Task: estimate the r2SCAN+rVV10 result for glassy SiN0.667 (2.467 g/cc) (remark: a learned potential made the glass; this method failed its lab check; its conductivities tend to be low).
Answer: thermal conductivity at 600 K from Allen-Feldman theory 1.06 W/(m K)

Q: What does r2SCAN+rVV10 give for glassy arsenic-tellurium-selenium (23 at.% As, 16 at.% Te and 61 at.% Se) (remark: a learned potential made the glass; this method failed its lab check; its conductivities tend to be low)?
A: The thermal conductivity at 600 K from Allen-Feldman theory is 0.145 W/(m K).

Task: estimate the r2SCAN+rVV10 result for amorphous Sn57In20Si14Zn9 oxide (remark: a learned potential made the glass; this method failed its lab check; its conductivities tend to be low).
Answer: thermal conductivity at 600 K from Allen-Feldman theory 0.821 W/(m K)

Task: estimate the r2SCAN+rVV10 result for glassy Nb19.9Ta3.9Zn2.4Te3.9O69.8 (remark: a learned potential made the glass; this method failed its lab check; its conductivities tend to be low).
Answer: thermal conductivity at 100 K from Allen-Feldman theory 0.376 W/(m K), thermal conductivity at 150 K from Allen-Feldman theory 0.508 W/(m K), thermal conductivity at 200 K from Allen-Feldman theory 0.599 W/(m K), thermal conductivity at 250 K from Allen-Feldman theory 0.665 W/(m K), thermal conductivity at 400 K from Allen-Feldman theory 0.776 W/(m K) and thermal conductivity at 500 K from Allen-Feldman theory 0.812 W/(m K)

Q: What does r2SCAN+rVV10 give for glassy Y-doped HfO2 (6 cation % Y) (remark: a learned potential made the glass; this method failed its lab check; its conductivities tend to be low)?
A: The thermal conductivity at 100 K from Allen-Feldman theory is 0.411 W/(m K), the thermal conductivity at 150 K from Allen-Feldman theory is 0.567 W/(m K), the thermal conductivity at 200 K from Allen-Feldman theory is 0.687 W/(m K), the thermal conductivity at 250 K from Allen-Feldman theory is 0.776 W/(m K), the thermal conductivity at 400 K from Allen-Feldman theory is 0.918 W/(m K) and the thermal conductivity at 500 K from Allen-Feldman theory is 0.963 W/(m K).

Task: estimate the r2SCAN+rVV10 result for glassy Al17.4Ge14.5Zr4.3O63.8 (remark: a learned potential made the glass; this method failed its lab check; its conductivities tend to be low).
Answer: thermal conductivity at 100 K from Allen-Feldman theory 0.443 W/(m K), thermal conductivity at 150 K from Allen-Feldman theory 0.641 W/(m K), thermal conductivity at 200 K from Allen-Feldman theory 0.785 W/(m K), thermal conductivity at 250 K from Allen-Feldman theory 0.891 W/(m K), thermal conductivity at 400 K from Allen-Feldman theory 1.07 W/(m K) and thermal conductivity at 500 K from Allen-Feldman theory 1.13 W/(m K)

Q: What does r2SCAN+rVV10 give for glassy (Sn0.76Si0.24)O2 (remark: a learned potential made the glass; this method failed its lab check; its conductivities tend to be low)?
A: The thermal conductivity at 600 K from Allen-Feldman theory is 0.761 W/(m K).

Q: What does r2SCAN+rVV10 give for glassy La23Hf14.1O62.8 (remark: a learned potential made the glass; this method failed its lab check; its conductivities tend to be low)?
A: The thermal conductivity at 100 K from Allen-Feldman theory is 0.415 W/(m K), the thermal conductivity at 150 K from Allen-Feldman theory is 0.548 W/(m K), the thermal conductivity at 200 K from Allen-Feldman theory is 0.639 W/(m K), the thermal conductivity at 250 K from Allen-Feldman theory is 0.699 W/(m K), the thermal conductivity at 400 K from Allen-Feldman theory is 0.789 W/(m K) and the thermal conductivity at 500 K from Allen-Feldman theory is 0.815 W/(m K).